DFT results

Within hybrid DFT (HSE06), tetragonal OSb2Yb4 in No. 139 (keeping the Eu4Sb2O lattice) (remark: 4f levels left out) is found to have a theoretical E_g of 1.2 eV.

trigonal BaO6RhSe in No. 149 (keeping the BaRhTeO6 lattice) was studied in DFT (r2SCAN), where its theoretical E_g equals 0.0 eV.

orthorhombic Cu2S2SnTe in No. 44 was studied in hybrid DFT (HSE06), where its theoretical E_g equals 0.8 eV.

tetragonal Ge2NiRuSm in No. 119 was studied in HSE12, where its theoretical E_g equals 0.0 eV.

Within DFT (r2SCAN), rhombohedral Hg3Mg4S6Se in No. 160 is found to have a theoretical E_g of 0.9 eV.

Within DFT (LDA), V4Cu5O12 in C2/c is found to have a theoretical E_g of 0.0 eV.

Within hybrid DFT (HSE06), monoclinic HfNi3P4PdTi2 in No. 6 (under an applied pressure of 6 GPa) is found to have a theoretical E_g of 0.0 eV.

monoclinic Br6CoPt in No. 12 (in the ferromagnetic phase) was studied in B1WC, where its theoretical E_g equals 2.1 eV.

hexagonal Al2CMo2 in No. 194 (keeping the Mo2Ga2C lattice) was studied in DFT (r2SCAN), where its theoretical E_g equals 0.0 eV.

trigonal Cr2PdTe6 in No. 162 (ε = +1% along [11-20], all other strain components zero) was studied in hybrid DFT (HSE06), where its theoretical E_g equals 0.0 eV.

monoclinic Ag4AlGa3Te8 in No. 5 was studied in hybrid DFT (HSE06), where its theoretical E_g equals 1.3 eV.

Within EV93, rhombohedral Al4As4SZn in No. 160 is found to have a theoretical E_g of 1.9 eV.

Within DFT (PBEsol), tetragonal Br2CsH in No. 140 ([110]–[001] shear strain: +0.75%) is found to have a theoretical E_g of 4.6 eV.

Within PBE0, rhombohedral CoGaInO6Sc in No. 146 is found to have a theoretical E_g of 5.3 eV.

Within hybrid DFT (HSE06), tetragonal AgAu2Zn in No. 123 is found to have a theoretical E_g of 0.0 eV.

Within hybrid DFT (HSE06), trigonal Fe2In in No. 164 (keeping the Fe2Al lattice) is found to have a theoretical E_g of 0.0 eV.